We ran DFT (PBEsol) on tetragonal AgBi₄Ni (space group P4/mmm, No. 123) and found that its E_f is 0.02 eV atom⁻¹.